Calculated properties

PBEsol predicts that Zr4TiN5 (R-3m) has a cell parameter a of 3.177 Å, a c of 38.78 Å, a mass per unit volume of 7.098 g/cm³ and a mean nearest-neighbour distance of 2.234 Å. CHGNet 0.3.0+D3(BJ) (machine-learned potential) gives Sn5MgO6 (P4mm) a V/N of 16.7 A^3/atom.